DFT results

Q: What does rigid-ion Morse (force field) give for ZrTi3O8 (P2/m) (-3% biaxial strain in the (100) plane)?
A: The total energy per atom referenced to zero strain is 24.34 meV/atom and the avg. in-plane stress (+ = tension) is -12.03 GPa.